Computed values

At the RPBE on rescaled r2SCAN geometries level, a freestanding 1.37-nm-thick (112)-oriented thin film of tetragonal Al$_3$Ti (space group I4/mmm) (D0₂₂ (tI8) phase, 6-atomic-layer film, temperature 300 K, current flowing along [1-10]) (remark: not checked against measurements; functionals differ widely on its moments) shows a ballistic conductance per width of 6.46 G₀/nm, a ballistic conductance per cross-sectional area of 0.360 ×10¹⁵ S/m², a ratio to the bulk's ballistic conductance per area of 0.753 and a ratio to the bulk's conductivity (at the same constant relaxation time) of 0.362.
According to PBEsol on rescaled r2SCAN geometries, a freestanding 2.99-nm-thick (0001)-oriented thin film of hexagonal Ru (space group P6$_3$/mmc) (14-atomic-layer slab, ordered H adsorption on the top side at a coverage of 7.9 × 10¹⁴ atoms/cm², conduction along [11-20] at 300 K) (remark: not checked against measurements) has a ballistic conductance per width (Fermi level shifted by -0.2 eV) of 49.8 G₀/nm, a ballistic conductance per width (Fermi level shifted by -0.1 eV) of 51.3 G₀/nm, a ballistic conductance per width (Fermi level shifted by +0.1 eV) of 55.0 G₀/nm and a ballistic conductance per width (Fermi level shifted by +0.2 eV) of 55.9 G₀/nm.
According to RPBE on rescaled r2SCAN geometries, a free-standing 0.57 nm thick (001) film of TaP (space group I41md) (4 atomic layers, unlike faces with the top one Ta-terminated, with 9 Cl atoms/nm² adsorbed in an ordered layer on the top face, 300 K, current along the more conductive in-plane <100> axis) (remark: not checked against measurements) has a ballistic conductance per width of 5.59 G₀/nm, a ballistic conductance per cross-sectional area of 0.755 ×10¹⁵ S/m², a ratio to the bulk's ballistic conductance per area of 15.0 and a ratio to the bulk's conductivity (at the same constant relaxation time) of 10.9.
According to RPBE on rescaled r2SCAN geometries, a free-standing 1.16 nm thick (0001) film of Al3Ir (space group P63/mmc) (9 atomic layers, both faces Al-terminated and cut 1.32 Å above the next Al/Ir layer, 300 K, current along [11-20]) (remark: not checked against measurements) has a ballistic conductance per width (Fermi level shifted by -0.2 eV) of 7.07 G₀/nm, a ballistic conductance per width (Fermi level shifted by -0.1 eV) of 6.61 G₀/nm, a ballistic conductance per width (Fermi level shifted by +0.1 eV) of 5.41 G₀/nm and a ballistic conductance per width (Fermi level shifted by +0.2 eV) of 5.12 G₀/nm.
According to RPBE on rescaled r2SCAN geometries, a free-standing 1.32 nm thick (110) film of Os2Al3 (space group I4/mmm) (6 atomic layers, 300 K, current along [1-1-1]) (remark: not checked against measurements) has a ballistic conductance per width (Fermi level shifted by -0.2 eV) of 8.01 G₀/nm, a ballistic conductance per width (Fermi level shifted by -0.1 eV) of 8.29 G₀/nm, a ballistic conductance per width (Fermi level shifted by +0.1 eV) of 5.56 G₀/nm and a ballistic conductance per width (Fermi level shifted by +0.2 eV) of 5.21 G₀/nm.
According to PBEsol on rescaled r2SCAN geometries, a free-standing 1.17 nm thick (10-10) film of Pt2Al3 (space group P-3m1) (10 atomic layers, both faces Al-terminated, 300 K, current along [0001]) (remark: not checked against measurements) has a ballistic conductance per width of 3.58 G₀/nm, a ballistic conductance per cross-sectional area of 0.238 ×10¹⁵ S/m², a ratio to the bulk's ballistic conductance per area of 0.723 and a ratio to the bulk's conductivity (at the same constant relaxation time) of 0.552.
At the RPBE on rescaled r2SCAN geometries level, a free-standing 1.34 nm thick (0001) film of Re (space group P63/mmc) (6 atomic layers, 300 K, current along [1-100]) (remark: not checked against measurements) shows a ballistic conductance per width of 20.3 G₀/nm, a ballistic conductance per cross-sectional area of 1.16 ×10¹⁵ S/m², a ratio to the bulk's ballistic conductance per area of 1.06 and a ratio to the bulk's conductivity (at the same constant relaxation time) of 1.13.
According to r2SCAN meta-GGA, a freestanding 0.76-nm-thick (111)-oriented thin film of cubic CoSi (space group P2$_1$3) (12 atomic layers, inequivalent faces, top face Co-terminated and cut 0.71 Å above the next Si layer, ordered H overlayer of 3 atoms/nm² on the top face, T = 300 K, transport along [1-21]) (remark: not checked against measurements; magnetic here, unlike the bulk, perhaps spuriously; functionals differ widely on its moments; very sensitive to the Fermi level) has a ballistic conductance per width (Fermi level shifted by -0.2 eV) of 1.71 G₀/nm, a ballistic conductance per width (Fermi level shifted by -0.1 eV) of 1.43 G₀/nm, a ballistic conductance per width (Fermi level shifted by +0.1 eV) of 0.757 G₀/nm and a ballistic conductance per width (Fermi level shifted by +0.2 eV) of 2.01 G₀/nm.